Simulation summary

compound  space group  theory  computed E_g [eV]
CoRh2Pd12  C2/m  r2SCAN+rVV10  0.00